First-principles data

[r2SCAN] amorphous In-Ga-Zn oxide (In:Ga:Zn = 1:3:2), Ga atom (bonded to 4 O at 1.80 to 1.89 Å) (the 3rd highest in coupling of 4 such), defect-free, quenched sample 4 (remark: such values missed their lab check; a learned potential made the glass): C_Q(⁷¹Ga) = -18.2 MHz, electric-field-gradient (EFG) asymmetry η = 0.63
[HSE06 on r²SCAN geometries] low-density amorphous InGaZnO4 (4.75 g/cm³), Ga atom (bonded to 4 O; 3.26 Å from the defect) at interstitial H (charge +1; as a hydroxyl; nearest metals Zn at 2.4 Å, In at 2.5 Å, Zn at 2.6 Å, Ga at 3.3 Å and Ga at 3.7 Å) (remark: such values missed their lab check; a learned potential made the glass): C_Q(⁷¹Ga) = 22.4 MHz